Simulation summary

Crystal & System & Functional & Remark & Result \\
\hline
bare m-HfO$_{2}$($\bar{1}$11) surface & ordered monolayer of the sulfonic acid C4H10O3S (R-SO3H → RSO3* + H*, R = butyl, H* on a surface anion) & r2SCAN+rVV10 on rev-vdW-DF2 geometries & this kind of calculation missed its lab check & packing density with the lower energy per molecule (2.29 vs. 4.58) 2.29 molecules/nm² \\
pristine Mo(110) & ordered monolayer of the carboxylic acid C12H24O3 (R-COOH → RCOO* + ½ H2, R = 11-hydroxyundecyl) & optB88-vdW on rev-vdW-DF2 geometries & this kind of calculation missed its lab check; at one density or more, a carboxylate has bent over, and binds through its carbon too & optimal packing density among 3.58, 4.09 and 4.77 (lowest energy per molecule) 3.58 molecules/nm² \\
pristine Cu(111) & ordered monolayer of the alkyne C12H5F17 (R-C≡CH → RCC* + ½ H2, R = 1H,1H,2H,2H-perfluorodecyl) & rev-vdW-DF2 & this kind of calculation missed its lab check & optimal packing density among 2.6, 3.04 and 3.64 (lowest energy per molecule) 3.04 molecules/nm² \\
bare α-Al$_{2}$O$_{3}$(0001) slab & ordered monolayer of the phosphonic acid C8H19O3P (R-PO(OH)2 → RPO3H* + H*, R = octyl, H* on a surface anion) & r2SCAN+rVV10 on rev-vdW-DF2 geometries & this kind of calculation missed its lab check; at one density or more, protons moved, so the layer isn't quite the equation's product; at one density or more, includes a rearrangement of the surface & optimal packing density among 2.56, 3.41 and 5.11 (lowest energy per molecule) 2.56 molecules/nm² \\
bare W(110) & ordered monolayer of the alcohol C12H26O (R-OH → RO* + ½ H2, R = dodecyl) & optB88-vdW on rev-vdW-DF2 geometries & this kind of calculation missed its lab check & optimal packing density among 3.54, 4.04 and 4.72 (lowest energy per molecule) 3.54 molecules/nm² \\
bare Cu2O(111) & ordered monolayer of the sulfonic acid C8H18O3S (R-SO3H → RSO3* + H*, R = octyl, H* on a surface anion) & BEEF-vdW on rev-vdW-DF2 geometries & this kind of calculation missed its lab check; a non-stoichiometric surface may be more stable; at one density or more, not every molecule is bonded to the surface; at one density or more, protons moved, so the layer isn't quite the equation's product; at one density or more, includes a rearrangement of the surface & packing density with the lower energy per molecule (3.23 vs. 4.84) 3.23 molecules/nm² \\
bare m-WO$_{3}$(001) surface & ordered monolayer of the thiol C12H10S (R-SH → RS* + H*, R = biphenyl-4-yl, H* on a surface anion) & rev-vdW-DF2 & this kind of calculation missed its lab check; at one density or more, protons moved, so the layer isn't quite the equation's product & packing density with the lower energy per molecule (1.84 vs. 3.69) 3.69 molecules/nm² \\
pristine Ru(0001) & ordered monolayer of the carboxylic acid C5H10O2 (R-COOH → RCOO* + ½ H2, R = butyl) & BEEF-vdW on rev-vdW-DF2 geometries & this kind of calculation missed its lab check & optimal packing density among 3.97, 4.54 and 5.29 (lowest energy per molecule) 4.54 molecules/nm² \\